DFT results

Within RPBE//r²SCAN+rVV10, the etch step (*O)Si(OH)3 + H2O(g) + H2O(g) → *OH + H2O(g) + Si(OH)4(g) (H2O breaking the last Si-O back bond, with a second H2O as the proton's relay; once the site has reacted with 1 H2O) on α-quartz SiO$_2$(0001) slab at a geminal hydroxyl coverage of 9.7 OH/nm² (lateral cell size: 1.44 nm²) (remark: not checked against measurements; a better way to the gas may need less) is found to have a desorption energy of both gaseous products of 0.72 eV. Within rev-vdW-DF2//r²SCAN+rVV10, the etch step *Hf + *OH + HF(g) + H2O(g) → *Hf-F + H2O(g) + H2O(g) (HF turning OH into H2O, with H2O as the proton's relay) on hydroxylated m-HfO$_2$(001) [7.6 bridging OH nm⁻²] (in-plane supercell area: 1.06 nm2) (remark: not checked against measurements; a better way to the gas may need less) is found to have a desorption energy of both gaseous products of 1.67 eV.